compound	system	method	remark	result
hydroxylated α-cristobalite SiO2(101) (single silanols, 4.9 OH/nm²)	band of the bend of OH bonded to Si (mixed with the Si-O stretch of OH bonded to Si; one mode per cell) at the reacting site before the step O-HfCl3* + H2Se → O-HfCl2(SeH)* + HCl (earlier: HfCl4 binds at O-H and loses Cl as HCl), 1.6 nm² cell	rev-vdW-DF2	such values missed their lab check in r2SCAN+rVV10	harm. freq. 895 cm⁻¹
uncovered (0001) face of ruthenium	band of the symmetric Ru-C stretch of CH3 bonded to three Ru (one mode per cell) at the reacting site before the step Me* + H* → CH4 (earlier: CH4 dissociates at a bond to H), 1.0 nm² cell	DFT-PBEsol	such values missed their lab check in r2SCAN+rVV10	harm. freq. 417 cm⁻¹
amorphous InGaZnO4 surface model (OH coverage = 6.9 nm⁻²)	loss peak (mostly the O-H stretch of OH bonded to Ga) in the infrared difference spectrum (after less before, reacting groups only, field normal to the surface, 20 cm-1 line width) of the step O-H* + HfCl4 → O-HfCl3* + HCl, 1.2 nm² cell	r2SCAN+rVV10	such values missed their lab check in r2SCAN+rVV10; one small patch, and a learned potential made the glass; the product may have lower forms	harm. freq. 3814 cm⁻¹
H/4H-SiC(0001) (1 ML, Si on-top sites)	band of the antisymmetric C-H stretch of CH3 bonded to N (the 2nd highest in wavenumber of 3 such; 3 modes per cell) at the reacting site after the step Si-H* + Hf(NMe2)4 → Si-Hf(NMe2)3* + HNMe2, 1.0 nm² cell	r2SCAN+rVV10	the product may have lower forms	intensity-weighted harmonic frequency ΣI_iω_i/ΣI_i 3070 cm⁻¹; anharmonic wavenumber ν̃_anh (Morse approximation) 2935 cm⁻¹; harmonic wavenumber with deuterium substituted for hydrogen 2271 cm⁻¹